Compound & System & Theory & Remark & Isotropic hyperfine coupling constant A$_{iso}$ of the 75As nucleus with the most spin density, charge state 0 [MHz] \\
\hline
AsGaIn≡As• centre near the interface of Al$_{2}$O$_{3}$ on As-terminated In$_{0.5}$Ga$_{0.5}$As(001) & 1.3 Å into the In0.5Ga0.5As from interface 2, the lower As-terminated (001) face of In0.5Ga0.5As against Al2O3 & HSE & one site in one model; this method missed its lab check & 68.4 \\